Simulation summary

When the (010) facet of orthorhombic Na2CrO4 in No. 63 (terminated by a half-occupied layer of O, with Na beneath, from the bulk band edges) is calculated with hybrid DFT (HSE06), the valence band maximum below the vacuum level is 8.13 eV.
We ran DFT (r2SCAN) on the (01-12) facet of rhombohedral AuGaO2 in No. 166 (O-terminated, with AuGa beneath, from the bulk band edges) and found that its valence band maximum below the vacuum level is 5.05 eV.